First-principles data

With binary-encounter-Bethe (BEB) theory on G0W0 levels//ωB97X-D3(BJ), we obtain for gaseous InH2F (name: fluorodihydridoindium) (remark: this method missed its lab check) a total electron-impact ionization cross section at the peak of 6.15 Å².
Calculations on a pair made of Sc on the Si site and B on the C site in 4H-silicon carbide (4H polytype, charge -1, spin 1/2, on the hexagonal site of C and the quasi-cubic site of Si, about Cs symmetry, nucleus: Si with 3 C at 1.88 to 1.89 Å and 1 B at 1.91 Å, 1.91 Å from the atom with the most spin) with r2SCAN on HSE06 geometries (remark: the isotropic part lacks core polarization) yield an isotropic HFCC of ²⁹Si of 30.1 MHz and an anisotropic ²⁹Si hyperfine constant b (A∥ = a + 2b) of -2.50 MHz.